NaCl-type ScSe
functional: r2SCAN+rVV10
density of states N(E) averaged over approximately E<sub>F</sub> ± 0.4 eV: 0.628 states/eV per atom

alpha-Ta
functional: mBEEF
density of states N(E) averaged over approximately E<sub>F</sub> ± 0.4 eV: 1.327 states/eV per atom